{"formula": "InGaZnO4 quenched into the amorphous state at 3 K ps⁻¹", "case": "O atom (bonded to 1 In, 1 Ga and 2 Zn; 2.88 Å from the defect) at an O vacancy holding two H (charge 0; as two H on metals; the missing O was bonded to 3 Ga; nearest metals Ga at 1.6 Å, Ga at 2.1 Å, Ga at 2.8 Å, Ga at 2.9 Å and Zn at 3.3 Å)", "xc": "r2SCAN meta-GGA", "remark": "such values missed their lab check; a learned potential made the glass; includes a lasting rearrangement of the glass", "quadrupole coupling C_Q of ¹⁷O [MHz]": -2.63, "field-gradient asymmetry η": 0.57}